Simulation summary

Compound	Space group	Functional	Compression modulus [GPa]
GeSe2	R-3m	r2SCAN+rVV10	37
Cd2FeSbO6	P21/c	DFT-r2SCAN	188
Y2Be2GeO7	P-421m	DFT-r2SCAN	165
Ta3GeC	Cmcm	DFT-r2SCAN	243
K2ZrTe3	P21/c	r2SCAN+rVV10	18
MgGa2GeN4	I-4	DFT-r2SCAN	182
Nb4VO12	P1	r2SCAN+U	90
TlUO3	Pm-3m	DFT-r2SCAN	148
PdAuO2	C2/m	DFT-r2SCAN	125
Ta5Nb5Mo2	C2/m	DFT-r2SCAN	200
Sc2CdC	P63/mmc	DFT-r2SCAN	78
Bi5Ir2O12	C2/m	DFT-r2SCAN	121
CrFeP	Pnma	DFT-r2SCAN	183
Fe7Co	R-3m	DFT-r2SCAN	185
AlAsO3	R-3	r2SCAN+rVV10	57
neltnerite (CaMn6SiO12)	-	r2SCAN+U	181